Computed values

When monoclinic Ti3Sn4Ge2F24 (space group P21/c, No. 14) is calculated with rev-vdW-DF2, at 0 K, by one route, the Ps is 0.0 μC/cm².
When PbO (space group Pmn21) is calculated with r²SCAN+rVV10, at 0 K, by one route, the Ps is 45.5 μC/cm².